First-principles data

According to DFT (PBE), B$_2$FeNi$_3$ (space group Fmm2, No. 42) (+0.75% biaxial strain in the (100) plane) has a longest distance from B to its first shell of neighbours of 2.167 Å and a strain normal to the (100) plane of -0.717 %.